Simulation summary

We ran DFT-HSE06 on AgC<sub>3</sub>N<sub>3</sub>Rb<sub>2</sub>S<sub>3</sub> (001) in P2<sub>1</sub>/c (terminated by S over Ag, from the bulk band edges) and found that its electron affinity χ is 1.7 eV.

We ran DFT-r2SCAN on BaO<sub>9</sub>TeW<sub>2</sub> (001) in P2<sub>1</sub> (terminated by Ba over O, from the bulk band edges) and found that its electron affinity χ is 2.2 eV.

When B-type terbium disilicate (01-1) (terminated by 3 O over O, from the bulk band edges) is calculated with DFT-HSE06 (remark: 4f levels left out), the electron affinity χ is 2.0 eV.

When C<sub>3</sub>In<sub>2</sub>N<sub>6</sub> (01-12) in R-3c (terminated by N over C, from the bulk band edges) is calculated with DFT-HSE06, the electron affinity χ is 3.9 eV.